Simulation summary

Crystal & System & Theory & Remark & Result \\
\hline
Hf(MeCp)2Me(OMe) adsorbed on amorphous SiO2 with 4.1 Si-CH3 per nm² & associative (non-dissociative) adsorption at 0.69 nm⁻² & rev-vdW-DF2//r2SCAN+rVV10 & not checked against measurements; one small patch, and a learned potential made the glass & adsorption energy (negative if bound) -0.67 eV \\
SiF$_{3}$I on the Si-terminated PtSi(011) surface (axes b < a < c) & - & r2SCAN+rVV10//rev-vdW-DF2 & the same calculation in rev-vdW-DF2 missed its lab check & adsorption energy (negative if bound) -0.40 eV; formation energy (against HF(g), SiH4(g), HI(g) and H2(g)) -5.14 eV \\
SiCl$_{4}$ on hydroxylated monoclinic HfO$_{2}$(001) with 7.6 bridging OH per nm² & associative (non-dissociative) adsorption at 0.95 nm⁻² & ωB97M-V//r2SCAN+rVV10 & not checked against measurements & adsorption energy (negative if bound) -1.84 eV \\
Ru(dmbd)(CO)3 adsorbed on Al-terminated RuAl(100) precovered with 4.3 C2H5 per nm² & 1.61 nm² cell, dmbd: 2,3-dimethylbutadiene & r2SCAN+rVV10//rev-vdW-DF2 & the same calculation in rev-vdW-DF2 missed its lab check on clean surfaces & adsorption energy (negative if bound) -0.65 eV \\